DFT results

When oxygen vacancy (V_O) close to the interface between amorphous Al2O3 and amorphous In3GaZn2O8 (1.4 Å into the amorphous Al2O3 from interface 2, total charge 0, reaction: the O vacancy + H2 → 2 H on its cations) is calculated with HISS + transition-state theory with a kT/h prefactor (remark: one path at one site in one model; the reactants have a lower arrangement; not checked against measurements), the log10 kf (kf in s⁻¹, ZPE-corrected) at 125 °C is 2.7 and the log10 kf (kf in s⁻¹, ZPE-corrected) at 400 °C is 7.1. We ran r2SCAN+rVV10 + transition-state theory with a kT/h prefactor on a regular C-C bond near the interface of SiO2 on the polar faces of 4H-SiC (model 4) (1.1 Å into the 4H-SiC from interface 1, the Si face, (0001), of 4H-SiC against SiO2, total charge 0, reaction: C-C + H2 → C-H + H-C) (remark: one path at one site in one model; not checked against measurements) and found that its log10 kf (kf in s⁻¹, ZPE-corrected) at 125 °C is -29.2, its log10 kf (kf in s⁻¹, ZPE-corrected) at 400 °C is -11.8, its log10 of the ZPE-corrected reverse rate constant in s⁻¹ at 125 °C is -28.4 and its log10 of the ZPE-corrected reverse rate constant in s⁻¹ at 400 °C is -11.3. When oxygen vacancy (V_O) close to the interface between amorphous Al2O3 and amorphous InGaZnO4 (6.6 Å into the amorphous InGaZnO4 from interface 2, total charge +1, reaction: H in the O vacancy → the vacancy + H on a nearby anion) is calculated with HISS + transition-state theory with a kT/h prefactor (remark: one path at one site in one model; not checked against measurements), the log10 kf (kf in s⁻¹, ZPE-corrected) at 125 °C is -10.8, the log10 kf (kf in s⁻¹, ZPE-corrected) at 400 °C is -0.9, the log10 of the ZPE-corrected reverse rate constant in s⁻¹ at 125 °C is -3.7 and the log10 of the ZPE-corrected reverse rate constant in s⁻¹ at 400 °C is 3.3. We ran HSE06 + transition-state theory with a kT/h prefactor on oxygen vacancy (V_O) close to the interface between amorphous HfO2 and amorphous InGaZn4O7 (1.8 Å into the amorphous InGaZn4O7 from interface 1, total charge +2, reaction: H in the O vacancy + H on a nearby anion → the vacancy + H2) (remark: one path at one site in one model; the reactants have a lower arrangement; not checked against measurements) and found that its log10 kf (kf in s⁻¹, ZPE-corrected) at 125 °C is 0.6 and its log10 kf (kf in s⁻¹, ZPE-corrected) at 400 °C is 5.8. We ran HSE06 + transition-state theory with a kT/h prefactor on an O vacancy near the interface of amorphous SiO2 on amorphous InGaZnO4 (5.5 Å into the amorphous SiO2 from interface 1, total charge 0, reaction: Si-Si + H2 → Si-H + H-Si) (remark: one path at one site in one model; may include a change elsewhere in the stack; not checked against measurements) and found that its log10 kf (kf in s⁻¹, ZPE-corrected) at 125 °C is -17.1, its log10 kf (kf in s⁻¹, ZPE-corrected) at 400 °C is -4.6, its log10 of the ZPE-corrected reverse rate constant in s⁻¹ at 125 °C is -18.9 and its log10 of the ZPE-corrected reverse rate constant in s⁻¹ at 400 °C is -5.7. When oxygen vacancy (V_O) close to the interface between amorphous Al2O3 and amorphous InGa3Zn2O8 (0.7 Å into the amorphous Al2O3 from interface 1, total charge 0, reaction: the O vacancy + H2 → 2 H on its cations) is calculated with HSE06 + transition-state theory with a kT/h prefactor (remark: one path at one site in one model; the reactants have a lower arrangement; not checked against measurements), the log10 kf (kf in s⁻¹, ZPE-corrected) at 125 °C is 8.5 and the log10 kf (kf in s⁻¹, ZPE-corrected) at 400 °C is 10.5. We ran r2SCAN + transition-state theory with a kT/h prefactor on an N dangling bond (backed by three Ga) near the interface of Al2O3 on GaN(0001) (1.1 Å into the GaN from interface 2, the N face, (000-1), of GaN against Al2O3, total charge 0, reaction: among the atoms of N• + H2, a step that breaks N-H and forms N-H) (remark: one path at one site in one model; a more direct path may be much lower; not checked against measurements) and found that its log10 kf (kf in s⁻¹, ZPE-corrected) at 125 °C is 6.1, its log10 kf (kf in s⁻¹, ZPE-corrected) at 400 °C is 9.1, its log10 of the ZPE-corrected reverse rate constant in s⁻¹ at 125 °C is 6.1 and its log10 of the ZPE-corrected reverse rate constant in s⁻¹ at 400 °C is 9.1. We ran HISS + transition-state theory with a kT/h prefactor on a Si dangling bond (backed by two Si and one Ge, a model of the Pb1 centre) near the interface of SiO2 on Si0.75Ge0.25(001) with the in-plane lattice parameter of the Si0.75Ge0.25 fixed to that of Si (1.0 Å into the Si0.75Ge0.25 from interface 1, total charge +1, reaction: Si-H + H on an anion → bare Si + H2) (remark: one path at one site in one model; the H2 is bound to the site; the reactants have a lower arrangement; the same calculation in HSE06 missed its lab check) and found that its log10 kf (kf in s⁻¹, ZPE-corrected) at 125 °C is 9.6 and its log10 kf (kf in s⁻¹, ZPE-corrected) at 400 °C is 11.2. We ran r2SCAN+rVV10 + transition-state theory with a kT/h prefactor on oxygen vacancy near the Si4O5N2/Si(001) interface (0.3 Å into the amorphous Si4O5N2 from interface 1, total charge 0, reaction: Si-Si + HCl → Si-Cl + H-Si) (remark: one path at one site in one model; not checked against measurements) and found that its log10 kf (kf in s⁻¹, ZPE-corrected) at 125 °C is -6.2, its log10 kf (kf in s⁻¹, ZPE-corrected) at 400 °C is 1.8, its log10 of the ZPE-corrected reverse rate constant in s⁻¹ at 125 °C is -5.0 and its log10 of the ZPE-corrected reverse rate constant in s⁻¹ at 400 °C is 2.6. We ran r2SCAN + transition-state theory with a kT/h prefactor on Si dangling bond with two Si and one O back bonds near the Si(001)/HfSiO4 interface (0.6 Å into the Si from interface 2, the lower (001) face of Si against HfSiO4, total charge 0, reaction: Si• + H2 → Si-H + H) (remark: one path at one site in one model; the released atom ends up bonded, not free; the same calculation in HSE06 missed its lab check) and found that its log10 kf (kf in s⁻¹, ZPE-corrected) at 125 °C is 5.0, its log10 kf (kf in s⁻¹, ZPE-corrected) at 400 °C is 8.5, its log10 of the ZPE-corrected reverse rate constant in s⁻¹ at 125 °C is 1.2 and its log10 of the ZPE-corrected reverse rate constant in s⁻¹ at 400 °C is 6.2. We ran r2SCAN+rVV10 + transition-state theory with a kT/h prefactor on a Si dangling bond (backed by one Ge, one O and one Si) near the interface of HfO2/SiO2 on Si0.5Ge0.5(001) strained to Si (0.7 Å into the Si0.5Ge0.5 from interface 1, the upper (001) face of Si0.5Ge0.5 against SiO2, total charge 0, reaction: Si• + H2O → Si-OH + H) (remark: one path at one site in one model; the released atom ends up bonded, not free; not checked against measurements) and found that its log10 kf (kf in s⁻¹, ZPE-corrected) at 125 °C is -11.6 and its log10 kf (kf in s⁻¹, ZPE-corrected) at 400 °C is -1.4. When a threefold-coordinated Si atom with one dangling bond and three N neighbours, near the interface between Si3N4 and the polar faces of GaN (5.1 Å into the amorphous Si3N4 from interface 2, the N face, (000-1), of GaN against Si3N4, total charge 0, reaction: among the atoms of Si-H + NH3, a step that breaks Si-H, Si-H and N-H and forms Si-H, Si-H and H-N) is calculated with r2SCAN+rVV10 + transition-state theory with a kT/h prefactor (remark: one path at one site in one model; a more direct path may be much lower; not checked against measurements), the log10 kf (kf in s⁻¹, ZPE-corrected) at 125 °C is -9.6, the log10 kf (kf in s⁻¹, ZPE-corrected) at 400 °C is -0.2, the log10 of the ZPE-corrected reverse rate constant in s⁻¹ at 125 °C is -9.6 and the log10 of the ZPE-corrected reverse rate constant in s⁻¹ at 400 °C is -0.2. When a Ga dangling bond (backed by two As and one O) near the interface of Al2O3 on cation-terminated In0.5Ga0.5As(001) (0.5 Å into the In0.5Ga0.5As from interface 1, the upper cation-terminated (001) face of In0.5Ga0.5As against Al2O3, total charge 0, reaction: Ga• + H2O → Ga-OH + H) is calculated with r2SCAN+rVV10 + transition-state theory with a kT/h prefactor (remark: one path at one site in one model; the released atom ends up bonded, not free; the reactants have a lower arrangement; not checked against measurements), the log10 kf (kf in s⁻¹, ZPE-corrected) at 125 °C is 3.4 and the log10 kf (kf in s⁻¹, ZPE-corrected) at 400 °C is 7.5. When a regular Si-O bond near the interface of HfO2/SiO2 on Si0.75Ge0.25(001) strained to Si (0.5 Å into the amorphous SiO2 from interface 1, the upper (001) face of Si0.75Ge0.25 against SiO2, total charge 0, reaction: Si-O + HF → Si-F + H-O) is calculated with r2SCAN + transition-state theory with a kT/h prefactor (remark: one path at one site in one model; not checked against measurements), the log10 kf (kf in s⁻¹, ZPE-corrected) at 125 °C is 1.7, the log10 kf (kf in s⁻¹, ZPE-corrected) at 400 °C is 6.5, the log10 of the ZPE-corrected reverse rate constant in s⁻¹ at 125 °C is 4.0 and the log10 of the ZPE-corrected reverse rate constant in s⁻¹ at 400 °C is 7.9. We ran HSE06 + transition-state theory with a kT/h prefactor on a Ga DB (As_2O back-bonded) near Al2O3/GaAs(001) with Ga termination (0.5 Å into the GaAs from interface 2, the lower cation-terminated (001) face of GaAs against Al2O3, total charge 0, reaction: Ga• + H2 → Ga-H + H) (remark: one path at one site in one model; the released atom ends up bonded, not free; not checked against measurements) and found that its log10 kf (kf in s⁻¹, ZPE-corrected) at 125 °C is 6.4, its log10 kf (kf in s⁻¹, ZPE-corrected) at 400 °C is 9.3, its log10 of the ZPE-corrected reverse rate constant in s⁻¹ at 125 °C is 7.1 and its log10 of the ZPE-corrected reverse rate constant in s⁻¹ at 400 °C is 9.7. We ran r2SCAN + transition-state theory with a kT/h prefactor on a regular Si-Si bond near the interface of SiO2 on Si0.5Ge0.5(001) strained to Si (1.6 Å into the Si0.5Ge0.5 from interface 1, total charge +1, reaction: Si-H-Si → Si-Si + H on a nearby anion) (remark: one path at one site in one model; not checked against measurements) and found that its log10 kf (kf in s⁻¹, ZPE-corrected) at 125 °C is -4.2 and its log10 kf (kf in s⁻¹, ZPE-corrected) at 400 °C is 3.0. When an oxygen vacancy near the a-Al2O3/β-Ga2O3(-201) interface (5.0 Å into the amorphous Al2O3 from interface 1, total charge +1, reaction: H in the O vacancy → the vacancy + H on a nearby anion) is calculated with HSE06 + transition-state theory with a kT/h prefactor (remark: one path at one site in one model; the reactants have a lower arrangement; not checked against measurements), the log10 kf (kf in s⁻¹, ZPE-corrected) at 125 °C is -20.2 and the log10 kf (kf in s⁻¹, ZPE-corrected) at 400 °C is -6.4. We ran HISS + transition-state theory with a kT/h prefactor on a near-interface oxygen vacancy in the a-Al2O3/ZnO(11-20) stack (0.5 Å into the amorphous Al2O3 from interface 1, total charge +1, reaction: H in the O vacancy → the vacancy + H on a nearby anion) (remark: one path at one site in one model; not checked against measurements) and found that its log10 kf (kf in s⁻¹, ZPE-corrected) at 125 °C is -23.4, its log10 kf (kf in s⁻¹, ZPE-corrected) at 400 °C is -8.3, its log10 of the ZPE-corrected reverse rate constant in s⁻¹ at 125 °C is 5.6 and its log10 of the ZPE-corrected reverse rate constant in s⁻¹ at 400 °C is 8.8. When a Ge dangling bond (backed by three Ge) near the interface of GeO2 on Ge(001) (0.9 Å into the Ge from interface 1, total charge 0, reaction: Ge• + HF → Ge-F + H) is calculated with r2SCAN+rVV10 + transition-state theory with a kT/h prefactor (remark: one path at one site in one model; a route with other bond changes is lower; may include a change elsewhere in the stack; not checked against measurements), the log10 kf (kf in s⁻¹, ZPE-corrected) at 125 °C is -7.2 and the log10 kf (kf in s⁻¹, ZPE-corrected) at 400 °C is 1.3. When an O vacancy near the interface of amorphous HfO2 on amorphous InGa3Zn2O8 (1.4 Å into the amorphous InGa3Zn2O8 from interface 1, total charge +2, reaction: H in the O vacancy + H on a nearby anion → the vacancy + H2) is calculated with HISS + transition-state theory with a kT/h prefactor (remark: one path at one site in one model; not checked against measurements), the log10 kf (kf in s⁻¹, ZPE-corrected) at 125 °C is 5.0, the log10 kf (kf in s⁻¹, ZPE-corrected) at 400 °C is 8.5, the log10 of the ZPE-corrected reverse rate constant in s⁻¹ at 125 °C is 4.5 and the log10 of the ZPE-corrected reverse rate constant in s⁻¹ at 400 °C is 8.2. When oxygen vacancy (V_O) close to the interface between amorphous Al2O3 and amorphous InGaZn4O7 (6.4 Å into the amorphous InGaZn4O7 from interface 1, total charge 0, reaction: the O vacancy + H2 → 2 H on its cations) is calculated with RPBE + transition-state theory with a kT/h prefactor (remark: one path at one site in one model; not checked against measurements), the log10 kf (kf in s⁻¹, ZPE-corrected) at 125 °C is 2.8, the log10 kf (kf in s⁻¹, ZPE-corrected) at 400 °C is 7.1, the log10 of the ZPE-corrected reverse rate constant in s⁻¹ at 125 °C is 0.6 and the log10 of the ZPE-corrected reverse rate constant in s⁻¹ at 400 °C is 5.9. We ran HISS + transition-state theory with a kT/h prefactor on an N(Si)2 dangling-bond defect near the Si(001)/Si3N4 interface (1.6 Å into the amorphous Si3N4 from interface 1, total charge 0, reaction: N-H → bare N + H on a nearby anion) (remark: one path at one site in one model; not checked against measurements) and found that its log10 kf (kf in s⁻¹, ZPE-corrected) at 125 °C is -6.4, its log10 kf (kf in s⁻¹, ZPE-corrected) at 400 °C is 1.7, its log10 of the ZPE-corrected reverse rate constant in s⁻¹ at 125 °C is 9.4 and its log10 of the ZPE-corrected reverse rate constant in s⁻¹ at 400 °C is 11.1. When Si dangling bond with two Si and one O back bonds near the Si(001)/SiO2 interface (1.2 Å into the Si from interface 1, total charge 0, reaction: Si• + NH3 → Si-NH2 + H) is calculated with HSE06 + transition-state theory with a kT/h prefactor (remark: one path at one site in one model; the released atom ends up bonded, not free; an end point may not be fully relaxed; more than one step, with one saddle converged; not checked against measurements), the log10 kf (kf in s⁻¹, ZPE-corrected) at 125 °C is 8.0 and the log10 kf (kf in s⁻¹, ZPE-corrected) at 400 °C is 10.2. When normal Hf-O bond near the interface of a-HfO2 on a-SiO2 (2.1 Å into the amorphous HfO2 from interface 1, total charge 0, reaction: among the atoms of Hf-O + H2O, a step that breaks Hf-O, Hf-O, Hf-O and O-H and forms Hf-O, Hf-O, Hf-O, Hf-O, Hf-O and O-H) is calculated with r2SCAN + transition-state theory with a kT/h prefactor (remark: one path at one site in one model; a more direct path may be much lower; not checked against measurements), the log10 kf (kf in s⁻¹, ZPE-corrected) at 125 °C is -14.1, the log10 kf (kf in s⁻¹, ZPE-corrected) at 400 °C is -2.8, the log10 of the ZPE-corrected reverse rate constant in s⁻¹ at 125 °C is 4.4 and the log10 of the ZPE-corrected reverse rate constant in s⁻¹ at 400 °C is 8.1. We ran HSE06 + transition-state theory with a kT/h prefactor on regular network O atom close to the interface of amorphous HfO2 on amorphous In3GaZn2O8 (0.1 Å into the amorphous HfO2 from interface 2, total charge +1, reaction: O-H → H on another O, sought towards the channel's middle) (remark: one path at one site in one model; an end point may not be fully relaxed; may include a change elsewhere in the stack; not checked against measurements) and found that its log10 kf (kf in s⁻¹, ZPE-corrected) at 125 °C is 9.4, its log10 kf (kf in s⁻¹, ZPE-corrected) at 400 °C is 11.1, its log10 of the ZPE-corrected reverse rate constant in s⁻¹ at 125 °C is 2.5 and its log10 of the ZPE-corrected reverse rate constant in s⁻¹ at 400 °C is 7.0. We ran HSE06 + transition-state theory with a kT/h prefactor on regular network O atom close to the interface of amorphous HfO2 on amorphous In2O3 (2.4 Å into the amorphous In2O3 from interface 1, total charge +1, reaction: O-H → H on another O, sought towards the channel's middle) (remark: one path at one site in one model; not checked against measurements) and found that its log10 kf (kf in s⁻¹, ZPE-corrected) at 125 °C is 10.7, its log10 kf (kf in s⁻¹, ZPE-corrected) at 400 °C is 11.9, its log10 of the ZPE-corrected reverse rate constant in s⁻¹ at 125 °C is -5.0 and its log10 of the ZPE-corrected reverse rate constant in s⁻¹ at 400 °C is 2.5. We ran HISS + transition-state theory with a kT/h prefactor on an O vacancy near the interface of amorphous Al2O3 on cubic bixbyite In2O3(001) (5.2 Å into the amorphous Al2O3 from interface 1, total charge 0, reaction: the O vacancy + H2 → 2 H on its cations) (remark: one path at one site in one model; not checked against measurements) and found that its log10 kf (kf in s⁻¹, ZPE-corrected) at 125 °C is 3.3, its log10 kf (kf in s⁻¹, ZPE-corrected) at 400 °C is 7.5, its log10 of the ZPE-corrected reverse rate constant in s⁻¹ at 125 °C is -17.5 and its log10 of the ZPE-corrected reverse rate constant in s⁻¹ at 400 °C is -4.9. When a silicon dangling bond back-bonded to three silicon atoms near the interface of Al2O3 with Si(001) (0.9 Å into the Si from interface 1, the upper (001) face of Si against Al2O3, total charge 0, reaction: Si-H + H′2 → Si-H′ + HH′) is calculated with RPBE + transition-state theory with a kT/h prefactor (remark: one path at one site in one model; more than one step, with one saddle converged; the same calculation in HSE06 missed its lab check), the log10 kf (kf in s⁻¹, ZPE-corrected) at 125 °C is -5.7, the log10 kf (kf in s⁻¹, ZPE-corrected) at 400 °C is 2.1, the log10 of the ZPE-corrected reverse rate constant in s⁻¹ at 125 °C is -5.7 and the log10 of the ZPE-corrected reverse rate constant in s⁻¹ at 400 °C is 2.1. We ran r2SCAN+rVV10 + transition-state theory with a kT/h prefactor on a threefold-coordinated Si atom with one dangling bond and three N neighbours, near the interface between Si3N4 and the polar faces of Al0.25Ga0.75N (1.0 Å into the amorphous Si3N4 from interface 2, the N face, (000-1), of Al0.25Ga0.75N against Si3N4, total charge 0, reaction: among the atoms of Si• + HCl, a step that breaks N-Si and Si-H and forms N-H and Si-Cl) (remark: one path at one site in one model; a more direct path may be much lower; not checked against measurements) and found that its log10 kf (kf in s⁻¹, ZPE-corrected) at 125 °C is -1.1 and its log10 kf (kf in s⁻¹, ZPE-corrected) at 400 °C is 4.9. We ran HSE06 + transition-state theory with a kT/h prefactor on oxygen vacancy (V_O) close to the interface between amorphous HfO2 and amorphous InGaZnO4 (1.5 Å into the amorphous HfO2 from interface 2, total charge 0, reaction: the O vacancy + H2 → 2 H on its cations) (remark: one path at one site in one model; the reactants have a lower arrangement; not checked against measurements) and found that its log10 kf (kf in s⁻¹, ZPE-corrected) at 125 °C is 7.7 and its log10 kf (kf in s⁻¹, ZPE-corrected) at 400 °C is 10.0. When a C dangling bond (backed by three C) near the interface of SiO2 on diamond(111) (0.7 Å into the diamond from interface 1, total charge 0, reaction: C• + H2 → C-H + H) is calculated with LC-ωPBE + transition-state theory with a kT/h prefactor (remark: one path at one site in one model; not checked against measurements), the log10 kf (kf in s⁻¹, ZPE-corrected) at 125 °C is 4.9, the log10 kf (kf in s⁻¹, ZPE-corrected) at 400 °C is 8.4, the log10 of the ZPE-corrected reverse rate constant in s⁻¹ at 125 °C is 4.2 and the log10 of the ZPE-corrected reverse rate constant in s⁻¹ at 400 °C is 8.0. When normal Al-O bond near the interface of a-Al2O3 on a-SiO2 (0.6 Å into the amorphous Al2O3 from interface 1, total charge 0, reaction: Al-O + H2O → Al-OH + H-O) is calculated with r2SCAN + transition-state theory with a kT/h prefactor (remark: one path at one site in one model; the bonds that change differ from those named; an end point may not be fully relaxed; more than one step, with one saddle converged; not checked against measurements), the log10 kf (kf in s⁻¹, ZPE-corrected) at 125 °C is -1.1 and the log10 kf (kf in s⁻¹, ZPE-corrected) at 400 °C is 4.8.